First-principles data

## TiTaC in R3m
DFT-r2SCAN results
theoretical VBM–CBM gap: 0.00 eV